Simulation summary

DFT (r2SCAN) run on orthorhombic Cu3TeS2 (space group Imm2), (001) slab finished: surface energy σ = 0.43 J m⁻²
DFT (r2SCAN) run on alpha-dicobalt silicide, (001) slab finished: surface energy σ = 2.21 J m⁻²